Calculated properties

hexagonal Hf3Zr3ReBi2 (P-62m); r²SCAN; density 11.60 g/cm³; cohesive energy 5.69 eV/atom; states at Fermi level 0.863 per eV per atom
rhombohedral Ni4Ga3 (R-3); r²SCAN; density 9.00 g/cm³; cohesive energy 4.21 eV/atom; states at Fermi level 0.52 per eV per atom
hexagonal ordered Hf0.5Zr0.5S (P-6m2); r²SCAN; density 7.91 g/cm³; cohesive energy 6.27 eV/atom; states at Fermi level 0.065 per eV per atom
monoclinic NiCr2Se2S2 (C2/m); r2SCAN+rVV10; density 5.23 g/cm³; energy above competing phases 1 meV/atom; cohesive energy 4.22 eV/atom
triclinic Ga2O3 (gallium sesquioxide) (P1); r²SCAN; density 5.84 g/cm³; cohesive energy 4.85 eV/atom; vs expt.: Ga2O3 (C2/m): cohesive energy = 4.94 eV per atom (heats of formation); Ga2O3 (α, R-3c): density = 6.44 g/cm³ (X-ray density)
ScZrN2 (R-3m); r²SCAN; density 5.82 g/cm³; energy above competing phases 12 meV/atom; cohesive energy 6.91 eV/atom; states at Fermi level 0.24 per eV per atom
rhombohedral Ti2CO (R-3m); r²SCAN; density 5.14 g/cm³; energy above competing phases -9 meV/atom; cohesive energy 6.91 eV/atom; states at Fermi level 0.41 per eV per atom
tetragonal RbIO4 (rubidium metaperiodate) (I41/a); r²SCAN; density 4.01 g/cm³; energy above competing phases 93 meV/atom; cohesive energy 2.98 eV/atom; vs expt.: density = 3.918 g/cm³ (tetragonal, given as specific gravity)
monoclinic MnGeTe2 (Pm); r2SCAN+rVV10; density 6.27 g/cm³; cohesive energy 3.41 eV/atom
hexagonal CsZnSb (P63/mmc); r²SCAN; density 4.85 g/cm³; energy above competing phases -82 meV/atom; cohesive energy 2.08 eV/atom
LaNb4O6 (P4/mmm); r²SCAN; density 7.20 g/cm³; cohesive energy 6.89 eV/atom; states at Fermi level 0.38 per eV per atom
Cs2AsF5 (I4mm); r²SCAN; density 3.99 g/cm³; energy above competing phases 17 meV/atom; cohesive energy 3.75 eV/atom